Calculated properties

1. Al2CGa2O2Si (space group P3m1), 1 + 1 superlattice: PBEsol volume 14 Å³/atom
2. C3N3Nb2Ta4 (space group P-62m), 2 + 2 superlattice: PET-OMat-S (machine-learned potential) formation energy -0.7 eV/atom